DFT results

Formula & Space group & Method & Result \\
\hline
CsRbO2 & P-62m & PBEsol, with HSE06's band energies & weighted electron mobility μ(m*_DOS/me)^(3/2) 9 cm² V⁻¹ s⁻¹; electron mobility along the c axis of a tetragonal, trigonal or hexagonal crystal 11 cm² V⁻¹ s⁻¹ \\
Ho2O5PdRa & P4/mbm & PBEsol, with HSE06's band energies & weighted electron mobility μ(m*_DOS/me)^(3/2) 31 cm² V⁻¹ s⁻¹; electron mobility along the c axis of a tetragonal, trigonal or hexagonal crystal 3 cm² V⁻¹ s⁻¹ \\
Cu2InBSe4 & I-4 & PBEsol, with HSE06's band energies & weighted electron mobility μ(m*_DOS/me)^(3/2) 74 cm² V⁻¹ s⁻¹; electron mobility along the c axis of a tetragonal, trigonal or hexagonal crystal 1200 cm² V⁻¹ s⁻¹ \\
KMgP & P4/nmm & PBEsol, with HSE06's band energies & weighted electron mobility μ(m*_DOS/me)^(3/2) 23 cm² V⁻¹ s⁻¹; electron mobility along the c axis of a tetragonal, trigonal or hexagonal crystal 170 cm² V⁻¹ s⁻¹; electron valley factor 0.90 \\